Simulation summary

Crystal & Case & Functional & Remark & Lower limit of log10 of the uptake rate on TiN(100) over that on SiO2 (250 °C) & Lower limit of log10 of the uptake rate on TiN(100) over that on SiO2 (400 °C) & Lower limit of log10 of the uptake rate on TiN(100) over that on SiO2 (550 °C) & Upper limit of log10 of the uptake rate on TiN(100) over that on SiO2 (250 °C) & Upper limit of log10 of the uptake rate on TiN(100) over that on SiO2 (400 °C) & Upper limit of log10 of the uptake rate on TiN(100) over that on SiO2 (550 °C) \\
\hline
bare TiN(100) vs. a-SiO2, σ(OH) = 4.1 nm⁻² & initial uptake of WCl5 after the inhibitor aniline (100 Pa; a full layer wherever it stays), partial pressure of the precursor: 10 Pa & transition-state theory on optB88-vdW//r²SCAN+rVV10 (no better than guessing on published processes) & r2SCAN+rVV10 missed its lab check on sticking probabilities; first steps on ideal surfaces, not a film's selectivity; one patch of a glass that a learned potential made; the limits are for a further step that takes 1 s or no time; the slab has a lower form; this approach missed its lab check on selectivity; uptake on TiN(100) is rough & -16.4 & -16.4 & -16.1 & 0.1 & 0.7 & 1.2 \\